DFT results

compound	symmetry	case	theory	remark	ΔHf [eV/atom]
AuAg2Cl3	No. 164	-	PBE+D3	-	-0.30
Zn5MgS6	No. 156	-	PBE+D3	-	-1.00
MgGa5P4	R3m	-	RPBE	-	-0.24
PbMgO3	No. 161	-	MACE-MPA-0 (machine-learned potential)	-	-1.76
Cd2SeTe	P-4m2	-	MACE-MPA-0 (machine-learned potential)	-	-0.55
Mo2S3Se	-	sheet	DFT (PBEsol)	-	-0.91
CaMgCuS3	P-62m	-	DFT (PBEsol)	-	-1.12
In2CdGeO6	No. 146	-	MS2	doubtful: it includes the strain energy of another functional's geometry	-1.63
GaAlSc2Cd2O8	No. 6	-	MACE-MPA-0 (machine-learned potential)	-	-2.53
PbCsI2Br perovskite	No. 123	-	SCAN	-	-1.36
Ga2NP	No. 187	-	PBE+D3(BJ)	-	0.43
Tl2FeCa2O6	No. 64	-	PBE+U	-	-1.96
SnZnCl6	No. 148	-	MACE-MPA-0 (machine-learned potential)	-	-1.02
Ge3Sn	No. 65	-	r2SCAN meta-GGA	-	0.32
Ti2FeS2Se2	No. 12	-	r2SCAN+rVV10	doubtful: it includes the strain energy of another functional's geometry	-1.15
Zn2Ca3SrP4	No. 38	-	PBE+D3(BJ)	-	-0.82
PtMoSe4	No. 65	-	vdW-DF	doubtful: it includes the strain energy of another functional's geometry	-0.08
half-Heusler SnPtTh	-	-	SevenNet-l3i5 (machine-learned potential)	-	-1.07
ReMoS3Se	No. 187	-	PBE+D3(BJ)	-	-0.63
GaIn2AlAs2Sb2	No. 25	-	PBEsol+D3(BJ)	doubtful: it includes the strain energy of another functional's geometry	-0.09
NiPd2IrGe4	No. 6	-	r2SCAN+rVV10	doubtful: it includes the strain energy of another functional's geometry	-0.38
ZrTi2PbO6	No. 123	-	WC	doubtful: it includes the strain energy of another functional's geometry	-2.67
Sn3GeO4	Cm	-	r2SCAN meta-GGA	doubtful: it includes the strain energy of another functional's geometry	-1.34
NiPtFeMn	No. 99	-	DFT (PBE)	doubtful: it includes the strain energy of another functional's geometry	-0.14